Computed values

Compound & Space group & System & Method & Computed smallest direct gap [eV] & experiment \\
\hline
rock-salt lithium chloride & Fm-3m, No. 225 & - & DFT (LDA) & 6.694 & band gap 9.4 eV (rock salt, mostly low-temperature values) \\
Al2 In1 N3 & Cmc2_1, No. 36 & ε_[001] = +1.5%, uniaxial & HSE06@PBE & 2.593 & - \\